formula	case	theory	remark	result
2H-aluminium nitride	Ca-H pair (Ca(Al)–H(i)), net spin 1 μB at charge -1 and 0 μB at charge -2	HISS	one charge is never the lowest (negative U); the pair isn't bound at some charges; such values missed their lab check	full width at half maximum of the emission band at 0 K for electron capture at charge -1 0.77 eV; PL FWHM (0 K, hole capture, initial charge -2) 0.65 eV
diamond cubic elemental silicon	N-Ni pair (N(Si)–Ni(i)), net spin 1 μB at charge 0 and 0 μB at charge -1	HSE06 + one-dimensional multiphonon theory	other routes probably dominate; such values missed their lab check badly, and real capture can be far faster	direct multiphonon-emission cross section for conduction-band electron capture at 300 K, q = 0 7.4e-22 cm²; direct multiphonon-emission cross section for conduction-band electron capture at 150 K, q = 0 4.1e-24 cm²; direct multiphonon-emission cross section for conduction-band electron capture at 450 K, q = 0 1.9e-20 cm²; nonradiative electron capture coefficient at 300 K, direct multiphonon emission, for a center initially in charge state 0 1.5e-14 cm³/s; Ea of the electron capture cross section around 300 K, defect initially in charge state 0 0.21 eV
H interstitial near the Al2O3/Al0.25Ga0.75N(0001) interface	2.1 Å into the amorphous Al2O3 from interface 2, the N face, (000-1), of Al0.25Ga0.75N against Al2O3, bonded to 1 O at charge +1, bonded to 2 Al at charge -1	HSE06 hybrid DFT	one site in one model; a metastable level; its depth differs with its charge; this method missed its lab check	thermodynamic charge transition level ε(0/-1) referenced to the Al0.25Ga0.75N valence band maximum 1.31 eV; trap depth below the Al0.25Ga0.75N conduction band edge, 0/-1 transition 2.41 eV; Fermi level above the amorphous Al2O3 VBM at which charge states 0 and -1 have equal formation energy 2.16 eV; energy from the 0/-1 transition level up to the amorphous Al2O3 CBM 3.27 eV
F at a subsurface interstitial site of the Si/Ti-terminated Ti5Si3(0001) surface	the most weakly bound atom of an adsorbed layer of 10.4 F atoms/nm² (5 per cell), with the others left on the surface, most stable site up to 2.15 Å deep	rev-vdW-DF2	-	perpendicular height of fluorine measured from the outermost atoms of the clean surface -1.57 Å; nearest-neighbor F–Ti distance 2.14 Å; nearest F–F distance for the F atom 2.55 Å; distance d_F–F to the nearest neighbouring F of the overlayer 2.55 Å; atoms-in-molecules (AIM) charge of fluorine -0.85 e
amorphous indium gallium zinc oxide with an atomic ratio of In:Ga:Zn = 1:4:1	Ga atom (bonded to 5 O; 2.42 Å from the defect) at interstitial H (charge -1; as a hydroxyl; nearest metals Ga at 2.4 Å, Ga at 2.5 Å, In at 2.5 Å, Ga at 3.3 Å and Ga at 3.5 Å)	r2SCAN meta-GGA	not checked against measurements; a learned potential made the glass; the structure isn't a minimum in HSE06; metals trap two of the electrons, and in HSE06 such forms are almost never as stable as charge +1; includes a lasting rearrangement of the glass; without the cell's charged background, about 0.2 eV higher per unit of positive charge; with the core hole its sign may differ	Ga 1s binding energy shift without final-state effects, relative to the Ga average in the defect-free film 0.02 eV; initial-state Ga 1s core-level binding energy shift relative to the same atom in the defect-free structure 0.24 eV
amorphous HfO2 with 6.7 OH per nm²	C atom (in C2H5Zn; bonded to 3 H and C) of the adsorbed product of the step O-H* + ZnEt2 → O-ZnEt* + C2H6, coverage 0.84 per nm²	r²SCAN ΔSCF on r²SCAN+rVV10 geometries	not checked against measurements; one small patch, and a learned potential made the glass; the product may have lower forms	C 1s binding energy shift vs. C bonded to 3 H and C in gas-phase DEZ -1.32 eV; initial-state part of the C 1s shift (relative to C bonded to 3 H and C in gaseous ZnEt2) -0.05 eV; core-hole screening (final-state) term of the C 1s binding energy shift w.r.t. C with 3 H and one C neighbors in gas-phase DEZ -1.27 eV
an O vacancy near the interface of SiO2 on Si0.75Ge0.25(110) strained to Si	3.4 Å into the amorphous SiO2 from interface 2, at a site bonded to 2 Si	HSE06 hybrid DFT	one site in one model; the carrier is trapped on other atoms nearby; its rebonding leaves an atom further out short of a bond; this method missed its lab check	A_iso(29Si) of the atom with the highest spin population, q = +1 -242.6 MHz
zinc-blende ZnSe	N-vacancy pair (N(Se)–V(Se)), in its lowest form at each charge	r2SCAN meta-GGA	not checked against measurements	min eig(Pij), elastic dipole tensor, q = +1, EF − E_VBM = 0 (positive for expansion) -4.8 eV; elastic dipole tensor, middle principal component, q = +1, EF at VBM, positive if the defect expands the lattice -4.6 eV; highest elastic dipole principal value for the defect with charge +1, Fermi level at the top of the valence band (expansion positive) -1.6 eV